Simulation summary

IrPTe (#31) by SevenNet-l3i5 (machine-learned potential) => mean atomic volume 19.5 Å^3/atom
MgMnAu2, (110) film, about 9 Å thick, with Zn for the outermost Mg by HSE03 => computed energy gap 0.00 eV
Al₄InAsSb₄ (11-20) (#160), 6.5 Å thin film by MS1 => computed smallest valence-to-conduction band gap at the same k-point 0.435 eV
AlGa₄InSb₆ (#8) by r2SCAN+D4 => computed energy gap 0.62 eV
BiAlO3 (Pcca), (001) surface, 19.6 Å film by HISS+SOC (remark: doubtful: it includes the strain energy of another functional's geometry) => E_surf 1.86 J/m^2
SnNb₆S₈ (#147), neutral O in an interstitial position, 30-atom supercell, elemental reference states by DFT-HSE06 (remark: doubtful: it includes the strain energy of another functional's geometry) => defect formation enthalpy ΔH_f -2.07 eV
ordered Mg₂.₅Zn₀.₅Ag (#55), neutral Ag vacancy, 32-atom supercell by DFT-r2SCAN => average outward displacement of the defect's nearest neighbors 0.002 angstrom, maximum host-atom displacement 0.186 angstrom
HgGaSbTe (R3m), (11-20) surface, 8.9 Å film by r2SCAN+D3(BJ) => valence band maximum below the vacuum level 5.02 eV
Al₃Cu₇ (100) (#12), 19.2 Å thin film by DFT-HSE06 (remark: doubtful: it includes the strain energy of another functional's geometry) => E_surf 1.65 J/m^2
Mg3ZnAl (C2/m), (110) surface, 16.7 Å film by r2SCAN+D3(BJ) => density of states N(E) averaged over approximately E_F ± 0.2 eV 0.382 states/eV per atom
Au₃Zr₂Mg, (101) surface slab, t_film ≈ 12 Å, surface ∥ parent {301}_tet, Cu replacing the outermost Au by DFT-PBEsol => work function φ 3.98 eV
Ca₄PAsBr₂ (#10), neutral antisite Br on the P sublattice, 32-atom supercell by DFT-r2SCAN => average outward displacement of the defect's nearest neighbors 0.233 angstrom, maximum host-atom displacement 0.238 angstrom
Bi₂Ca₂Sr₂S (100) (#139), 5.2 Å thin film by DFT-PBEsol => valence band maximum below the vacuum level 3.45 eV
W₄B₃, (010) surface slab, thickness ≈ 8 Å, Mo substituted for the outermost W by DFT-HSE06 => density of states N(E) averaged over approximately E_F ± 0.2 eV 0.437 states/eV per atom
ScSe (#194) by r2SCAN+SOC => density of states N(E) averaged over approximately E_F ± 0.4 eV 0.495 states/eV per atom
ZrGe2Si3N8 (Cc), neutral Si-on-Ge antisite (site 1 of 2), 28-atom cell, from the pure elements by DFT (LDA) (remark: doubtful: it includes the strain energy of another functional's geometry) => defect formation enthalpy ΔH_f -2.32 eV
WTl₃O₃F₃ (#146) by DFT-r2SCAN => median energy of optical transitions 6.904 eV
Mo₄V (010) (#12), 6.6 Å thin film by DFT-r2SCAN => E_surf 3.17 J/m^2
Bi₃Ag₁₆Ca₄Sb (#215) by DFT-HSE06 => computed energy gap 0.00 eV
ordered In₀.₂₅Ga₀.₇₅N (#25), N-site C (next to 2 Ga and 2 In), 1 out of 16 by DFT-r2SCAN => unit-cell parameter a 3.235 angstrom, b 6.593 angstrom, c-axis length 4.652 angstrom, ⟨d⟩ from the doped site to its 4 NNs 2.077 angstrom, ΔV/V (per-atom volumes) 0.609 %
WTa₄Se₁₀, Ta-site Nb (site 4 of 4) in a sheet, 1 out of 8 by DFT-HSE06 => density of states N(E) averaged over approximately E_F ± 0.4 eV 0.278 states/eV per atom
Ni₂TaTe₃, Ni-site Co (9-fold site) in a sheet, 1 out of 12 by DFT-PBEsol (remark: doubtful: the result may have an error that comes from the set-up or the analysis) => work function φ 4.57 eV
Nb₂Ca₂O₇ (#227), Ca-site Na, 1 out of 8 by WC => M_tot per cell 1 μB, largest on-site spin moment 0.363 μB
Pb₇S₅SeTe (#8), neutral Pb vacancy (site 4 of 7), 42-atom supercell, elemental reference states by AM05 (remark: doubtful: it includes the strain energy of another functional's geometry) => defect formation enthalpy ΔH_f 2.36 eV
AgRb₂Cl₇ (#12) by DFT-r2SCAN => unit-cell parameter a 11.62 angstrom, b 6.920 angstrom, c-axis length 8.706 angstrom
TaGe2 (Fmmm) by DFT-HSE06 => computed energy gap 0.00 eV; vs experiment: TaGe2 (C40, P6222): band gap 0 eV (a metal, no gap)
GaAlSb2 (Pmn21), (100) surface, 4.3 Å film by evGW0@r2SCAN => computed smallest valence-to-conduction band gap at the same k-point 2.950 eV
Y3Ag3Ga8 (C2/m) by DFT-HSE06 => density of states N(E) averaged over approximately E_F ± 0.4 eV 0.230 states/eV per atom
Hg₅ZnCd₂S₂Te₆ (#8) by DFT-r2SCAN => ΔH_mix relative to CdHg₃STe₃ (Pmm2) and CdZn₃STe₃ (Pmm2) 2.170 meV atom⁻¹
Na₅HClF₃ (#8) by vdW-DF2 (remark: doubtful: it includes the strain energy of another functional's geometry) => formation energy per atom -2.33 eV atom⁻¹
In₂Sc₂Y₃N₇ (#160) by GW (G₀W₀@PBEsol) => computed widest DOS gap near the Fermi level E_F 1.580 eV, computed energy gap between occupied and unoccupied states 1.580 eV
Co2Pt (Pnma), (100) surface, 10.3 Å film by DFT-HSE06 (remark: doubtful: the cells may be in different spin or electronic states, so their differences needn't come from the stated change) => work function φ 4.54 eV